DFT results

EuRh2P2 (I4/mmm), neutral europium vacancy defect (VEu), Eu-rich growth conditions / r2SCAN meta-GGA / ΔE_f without atomic relaxation 3.42 eV / net moment change 6.5 μB
LaCuTeS (P21/c), sulfur vacancy defect (VS) / DD-RSH-CAM (remark: further charges may be stable) / (+2/+1) defect level above the top of the valence band 0.54 eV / (+2/+1) defect level below the bottom of the conduction band 0.55 eV / (+1/0) defect level above the top of the valence band 0.77 eV / donor ionization energy (+1/0) 0.32 eV
Cu2O (Pn-3m), K migration by the interstitial mechanism, cuprite, charge +1 / HSE06 hybrid DFT / migration barrier in all three dimensions 0.18 eV
BaCN2 (R-3c), (11-20) surface plane, top layer 2 N, then Ba2C2 / r2SCAN meta-GGA / out-of-plane displacement of outer nitrogen atoms (positive away from the slab centre) -0.12 Å
TlLaGeSe4 (Pbca), Mg on La's site / r2SCAN+rVV10 with HSE06 band edges / no-phonon line energy for electron trapping by the defect in charge state 0 1.66 eV / relaxation energy E_rel (electron capture, initial charge 0) 0.72 eV / ⟨ħω⟩ (e⁻ capture, initial q = 0) 16 meV / lower limit on the Huang–Rhys factor for electron capture by a center of charge 0 44.1 / classical ΔE_b for nonradiative electron capture at charge 0 0.31 eV / E_em (radiative e⁻ capture, initial charge 0) 0.95 eV
SrLaAgSe2S (Cmcm), lithium-for-strontium substitution (LiSr), under the most favorable growth conditions for the defect / r2SCAN+rVV10 with HSE06 band edges (remark: further charges may be stable) / formation energy ΔE_f with the Fermi level at the center of the bandgap 0.58 eV
CuPt-ordered GaAs0.5P0.5, chromium-for-gallium substitution (CrGa), Wyckoff position 3a (0, 0, 0) / r2SCAN with HSE06 band edges / (+1/0) defect level above the top of the valence band 0.32 eV / donor ionization energy (+1/0) 1.53 eV / acceptor ionization energy (0/-1) 0.99 eV / (0/-1) defect level below the bottom of the conduction band 0.87 eV / (-1/-2) defect level above the top of the valence band 1.69 eV / (-1/-2) defect level below the bottom of the conduction band 0.17 eV
rutile TiO2 (P42/mnm), interstitial ruthenium (Ru_i) diffusion, net charge +4, unpaired electrons: 2 / r2SCAN meta-GGA (remark: r2SCAN's barrier changed by -0.53 eV from the smaller supercell to the larger, so it may not be converged in the cell's size) / migration energy barrier E_m parallel to the (0 0 1) plane 1.77 eV